Calculated properties

compound & space group & system & method & surface energy [J/m2] \\
\hline
SO$_{3}$ (sulfuric anhydride) & P2$_{1}$/c, no. 14 & (10$\bar{1}$)-oriented surface & r²SCAN+rVV10 & 0.14 \\
Zr2TiC2 & C2/m & (101) surface & DFT (r2SCAN) & 1.95 \\
L10 PtZn & - & (001)-oriented surface & r²SCAN+rVV10 & 2.12 \\
Y$_{16}$WMo$_{15}$O$_{48}$ & P$\bar{1}$, no. 2 & (211)-oriented surface & r²SCAN+U & 1.69 \\